| Crystal | Space group | System | Theory | Remark | Result |
|---|---|---|---|---|---|
| beta-Ga2O3 | C2/m, monoclinic | Mg_Ga-Vac_Ga associate, on the Ga site with 4 O neighbours at a mean 1.84 Å and the Ga site with 6 O neighbours at a mean 2.00 Å, net spin 2 μB at charge -2 and 1 μB at charge -3, in a metastable form at charge -2 | HISS + one-dimensional multiphonon theory with HSE06 coupling | the pair isn't bound at some charges; an unsure charge correction; the host also self-traps holes; its two charges lie on unlike sites; from an extrapolated curve; other routes probably dominate; near or past the s-wave limit, so it only shows fast capture; such values missed their lab check badly, and real capture can be far faster | direct multiphonon capture cross-section at 300 K (hole capture at charge -3) 1.1e-14 cm² |
| wurtzite GaN | P63mc | vacancy of Ga next to interstitial F, net spin 1 μB at charge -1 and 0 μB at charge -2 | HISS + one-dimensional multiphonon theory with HSE06 coupling | such values missed their lab check badly, and real capture can be far faster | direct multiphonon capture cross-section at 300 K (electron capture at charge -1) 4.7e-20 cm² |
| α-Al2O3 | R-3c | Cl on O's site, net spin 1 μB at charge 0 and 0 μB at charge -1 | DD-r2SCAN + one-dimensional multiphonon theory with HSE06 coupling | one charge is never the lowest (negative U); near or past the s-wave limit, so it only shows fast capture; such values missed their lab check badly, and real capture can be far faster | direct multiphonon capture cross-section at 300 K (electron capture at charge 0) 2.4e-13 cm² |
| InGaZnO4 | P2/m | Al on Ga's site next to Li on Zn's site, with its cations ordered, net spin 2 μB at charge +1 and 1 μB at charge 0 | HSE06 + one-dimensional multiphonon theory | the pair isn't bound at some charges; the carrier changes its orbital on the way; such values missed their lab check badly, and real capture can be far faster | direct multiphonon capture cross-section at 300 K (hole capture at charge 0) 5.4e-16 cm²; direct multiphonon capture cross-section at 150 K (hole capture at charge 0) 1.3e-16 cm²; direct multiphonon capture cross-section at 450 K (hole capture at charge 0) 1.1e-15 cm²; direct multiphonon capture coefficient at 300 K (hole capture at charge 0) 4.4e-09 cm³/s; activation energy of the capture cross-section near 300 K (hole capture at charge 0) 0.05 eV |
| rutile TiO2 | - | Mo_Ti defect, net spin 0 μB at charge +2 and 1 μB at charge +1 | HISS + one-dimensional multiphonon theory with HSE06 coupling | depends on the cell's size; the host also self-traps holes; other routes probably dominate; depends on where the coupling is taken; such values missed their lab check badly, and real capture can be far faster | direct multiphonon capture cross-section at 300 K (hole capture at charge +1) 7.9e-22 cm² |
| AlN | - | W_Al defect, net spin 2 μB at charge +1 and 3 μB at charge 0 | r2SCAN + one-dimensional multiphonon theory with HSE06 coupling | the spin is unsure; the carrier changes its orbital on the way; from an extrapolated curve; other routes probably dominate; such values missed their lab check badly, and real capture can be far faster | direct multiphonon capture cross-section at 300 K (electron capture at charge +1) 8.7e-15 cm² |
| zinc-blende GaAs | F-43m | Zn on Ga's site next to a vacancy of As, net spin 1 μB at charge +1 and 0 μB at charge 0, in a metastable form at charge 0 | HISS + one-dimensional multiphonon theory with HSE06 coupling | one charge is never the lowest (negative U); one vibration describes it poorly; such values missed their lab check badly, and real capture can be far faster | direct multiphonon capture cross-section at 300 K (hole capture at charge 0) 5.7e-16 cm² |
| Si | - | As_Si-F_i associate, net spin 0 μB at charge +2 and 1 μB at charge +1 | r2SCAN + one-dimensional multiphonon theory with HSE06 coupling | one charge is never the lowest (negative U); the pair isn't bound at some charges; such values missed their lab check badly, and real capture can be far faster | direct multiphonon capture cross-section at 300 K (hole capture at charge +1) 8.3e-18 cm² |